DFT results

the reactant complex of the gas-phase oxidative addition CoCl2 + CH3OH → CoH(CH3O)Cl2, quartet / ωB97M-V//ωB97X-D3(BJ) (remark: not checked against measurements) / enthalpy change from the free reactants at 298 K -89.2 kJ/mol
the product complex of the gas-phase protolysis Rh(MeCp)(chd) + CH3CH2OH → Rh(CH3CH2O)(chd) + MeCpH, singlet; MeCpH: 1-methylcyclopentadiene, chd: 1,3-cyclohexadiene / PBE0-D3(BJ)//ωB97X-D3(BJ) (remark: not checked against measurements) / enthalpy change from the free reactants at 298 K 88.9 kJ/mol
reactant complex of the gas-phase abstraction Cu(iPr-amd) + NH2 → Cu(CH3CH(CH3)NC(CH2)NCH(CH3)CH3) + NH3, doublet; iPr-amd: N,N'-diisopropylacetamidinate / PW6B95-D3(BJ)//ωB97X-D3(BJ) (remark: not checked against measurements) / enthalpy change from the free reactants at 298 K -235.9 kJ/mol
the product complex of the gas-phase ligand exchange Mo(N(CH3)2)4 + Al(CH3)3 → Mo(N(CH3)2)3(CH3) + Al(N(CH3)2)(CH3)2, singlet / ωB97M-V//ωB97X-D3(BJ) (ωB97X-V for some structures) (remark: not checked against measurements; spin-contaminated) / enthalpy change from the free reactants at 298 K -108.5 kJ/mol
the reactant complex of the gas-phase ligand exchange Nb(CH3)3F2 + Al(CH3)3 → Nb(CH3)4F + Al(CH3)2F, singlet / PBE0-D3(BJ)//ωB97X-D3(BJ) (remark: not checked against measurements) / enthalpy change from the free reactants at 298 K -57.2 kJ/mol
reactant complex of the gas-phase abstraction Cu(P(CH3)3)(acac) + CH3 → Cu(P(CH2)(CH3)2)(acac) + CH4, doublet; acac: acetylacetonate / ωB97M-V//ωB97X-D3(BJ) (remark: not checked against measurements) / enthalpy change from the free reactants at 298 K -61.4 kJ/mol
the reactant complex of the gas-phase ligand exchange RhF6 + In(CH3)3 → Rh(CH3)F5 + In(CH3)2F, quartet / ωB97M-V//ωB97X-D3(BJ) (remark: not checked against measurements) / enthalpy change from the free reactants at 298 K -426.9 kJ/mol
product-side complex on the gas-phase ligand-exchange pathway from RuOF<sub>4</sub> + AlH(CH<sub>3</sub>)<sub>2</sub> to RuH(O)F<sub>3</sub> + Al(CH<sub>3</sub>)<sub>2</sub>F, total electron spin 0 / PBE0-D3(BJ)//ωB97X-D3(BJ) (remark: not checked against measurements) / enthalpy change from the free reactants at 298 K -331.3 kJ/mol